Computed values

According to r2SCAN ΔSCF on HSE06 geometries, the mean line of the regular Ga atoms inside the In0.5Ga0.5As in a stack of Al₂O₃ on In₀.₅Ga₀.₅As(001) with As termination (remark: one small model of the interface; the alloy is an ordered stand-in) has an EB(Ga 2p, solid, from In₀.₅Ga₀.₅As VBM) − EB(Ga 2p, GaCl₃ gas, from E_vac) of -9.34 eV.